N vacancy near the Si3N4/polar-GaN interfaces, 4.0 Å into the amorphous Si3N4 from interface 2, the N face, (000-1), of GaN against Si3N4, at a site bonded to 3 Si; HSE06 (remark: one site in one model); total spin magnetic moment (q = +3): 0.00 μ_B; shortest Si-Si distance across the vacancy in charge state +3: 2.96 Å
Gd-doped m-Hf0.5Zr0.5O2 (P21/c), 6.25 cat% Gd, with 1.56% compensating O vacancies, clamped to the polar phase's (111) plane at +3% biaxial strain, in its own lowest orientation, one quasi-random Hf15Zr15Gd2O63 cell; r²SCAN (remark: not checked against measurements); energy relative to the polar orthorhombic Pca2_1 film: -39.0 meV per formula unit
α-AlF3(01-12) carrying one AlF3 adspecies, ligand transfer F* + SiCl2(CH3)2 → Cl* + SiFCl(CH3)2, which hands Cl to the added Al atom (originally bonded to 5 F), 1.92 nm² cell; HSE06-D3(BJ)//r2SCAN+rVV10 (remark: r2SCAN+rVV10 missed its lab check on barriers; the barrier may be largely the molecule's release from another site); intrinsic barrier from the adsorbed state: 1.66 eV; apparent activation barrier relative to the separated reactants: 0.75 eV; reverse activation energy from the adsorbed products: 2.23 eV; overall energy barrier, desorption included (largest energy rise from any state to any later state): 1.66 eV
clean W(110), reaction [C4H7O]* + Hf(NMe2)4 → NMe2* + [C4H7O]Hf(NMe2)3* (Hf(NMe2)4 = tetrakis(dimethylamido)hafnium) at a full inhibitor layer of butanal (bound by butanal → C4H7O* + ½ H2; 4.0 per nm²), 1.48 nm² cell, gas at 10 Pa; transition-state theory on optB88-vdW//r2SCAN+rVV10 (remark: not checked against measurements; from a constrained structure, not a true saddle; with estimated vibrations); lg(k/s⁻¹) for the reaction starting from the adsorbed state, 250 °C: -30.2
anatase (titanium(IV) oxide), O-site N, charge -1; r²SCAN; mean Bader charge per atom for 3 Ti atoms lying 1.9 Å from the defect center: 2.25 e; mean Bader charge per atom for 2 O atoms lying 2.5 Å from the defect center: -1.17 e; mean Bader charge per atom for 4 O atoms lying 2.8 Å from the defect center: -1.17 e; mean Bader charge per atom for 4 O atoms lying 3.1 Å from the defect center: -1.17 e; mean Bader charge per atom for 2 O atoms lying 3.7 Å from the defect center: -1.17 e; mean Bader charge per atom for 2 O atoms lying 3.8 Å from the defect center: -1.17 e
Y3Cu4Si4 [Immm], r2SCAN structure, axes a < b < c; r2SCAN+SOC; areal ballistic conductance for transport normal to the (111) plane: 0.292 ×10¹⁵ S/m²
bilayer HfS2 in antiparallel alignment as it slides from the AbC AcB to the AbC BaC configuration, sites lettered from the bottom, anions in capitals; LDA (remark: not checked against measurements); 2D elastic stiffness constant C11 of the monolayer: 86.6 N/m; 2D elastic stiffness constant C12 of the monolayer: 15.0 N/m
electron-induced heterolysis SiF(NH2)2 → SiF(NH2)⁺ + NH2⁻ in the gas phase; PBE0-D3(BJ)//ωB97X-D3(BJ) (remark: not checked against measurements); reaction threshold energy from thermochemistry at 0 K: 11.22 eV
IGZO [R3m], Zn-site Rh, in the growth that favours it most, with chemical potentials relative to the elements of 0 eV for Rh and -1.7 eV for Zn; r2SCAN with HSE06 band edges (remark: not checked against measurements); formation energy at the VBM for charge state +2: -2.06 eV; formation energy at the VBM for charge state +1: -0.66 eV; formation energy at the VBM for charge state 0: 2.31 eV; E_form (EF at midgap): 0.85 eV
cobalt disilicide [Fm-3m], isolated 3.99 nm thick (111) slab, 39 atomic layers, both faces Si-terminated and cut 0.77 Å above the next Co layer, 300 K, current along [10-1], by projection on atomic spheres; r²SCAN; fraction of the ballistic conductance carried by layer 1 from the top (Si): 1.4 %; fraction of the ballistic conductance carried by layer 2 from the top (Co): 7.6 %; fraction of the ballistic conductance carried by layer 3 from the top (Si): 1.0 %; fraction of the ballistic conductance carried by layer 4 from the top (Si): 0.8 %; fraction of the ballistic conductance carried by layer 5 from the top (Co): 6.0 %; fraction of the ballistic conductance carried by layer 6 from the top (Si): 0.8 %
CH3C(CH2)(CH3)N* on Si-terminated t-MoSi2(112); rev-vdW-DF2 (remark: the surface itself rearranges); minimum bond length from adsorbed-species carbon to surface silicon: 1.95 Å; minimum bond length from adsorbed-species nitrogen to surface silicon: 1.83 Å; minimum bond length from adsorbed-species nitrogen to surface molybdenum: 2.23 Å; longest C-C bond length in the adsorbate: 1.55 Å; intra-adsorbate C–N bond length: 1.54 Å
Bi/AlN(10-10) (single adatom, bare surface), unreacted with the surface; PBEsol (remark: the same calculation in r2SCAN+rVV10 missed its lab check); energy gain on adsorption of an isolated atom, E(slab) + E(free atom) − E(adatom/slab): 2.20 eV
interstitial H near the interface of amorphous Al2O3 on amorphous InGaZnO4, 0.5 Å into the amorphous InGaZnO4 from interface 1, bonded to 1 O at charge +1, bonded to 1 Ga + 1 Zn at charge -1; HSE06 (remark: one site in one model); total spin magnetic moment (q = 0): 1 μ_B; intrinsic atomic orbital (IAO) partial charge of H in charge state 0: 0.07 e; Hirshfeld spin moment of the H atom carrying the most spin, charge state 0: 0.62 μ_B
Cl/Si(110), reaction SiH4(g) + Cl* → H* + SiH3Cl(g) (exchange with a surface group; the two bonds swap partners) at a surface Si atom, 1.25 nm² cell; transition-state theory on ωB97M-V//r2SCAN+rVV10 with a CCSD(T) cluster correction (remark: not checked against measurements; includes the strain of a crowded layer); log10 of the reaction rate per free site in s⁻¹ from the gas at 1 Torr and 400 °C: -15.0; log10 of the reaction rate per free site in s⁻¹ from the gas at 1 Torr and 600 °C: -11.0; log10 of the reaction rate per free site in s⁻¹ from the gas at 1 Torr and 800 °C: -8.4; log10 of the reaction rate per free site in s⁻¹ from the gas at 1 Torr and 1000 °C: -6.6
Si–H oxidation in Si(GeH3)2(OH)–H (SiGe cluster model) by H2O2(aq), 3 further explicit waters, etchant at 1 mol/L, multistep oxidation; LC-ωPBE-D3(BJ)/SMD//B3LYP-D4 (remark: this method missed its lab check; the change with temperature is unreliable); log10 of the per-bond transition state theory rate in s⁻¹ at 80 °C in 1 M etchant: -9.1
a-In-Zn-O (cation ratio In:Zn = 5:1), In atom (bonded to 5 O; 3.59 Å from the defect) at an O vacancy holding one H (charge +1; as H on metal; the missing O was bonded to 1 In and 2 Zn; nearest metals In at 1.8 Å, Zn at 2.1 Å, Zn at 2.7 Å, In at 3.6 Å and In at 3.6 Å); LAK on r2SCAN geometries (remark: such values missed their lab check, which had only other elements; a learned potential made the glass); nuclear quadrupole interaction constant C_Q(¹¹⁵In): 159 MHz